First-principles data

r²SCAN+SOC gives neutral Pd on the Pt site ($\mathrm{Pd_{Pt}}$) in PtPd$_3$Cu$_3$ (#148) (28-atom cell, μ$_i$ = μ$_i$(pure element)) (remark: doubtful: it includes the strain energy of another functional's geometry) an E$_f$ of 0.1 eV.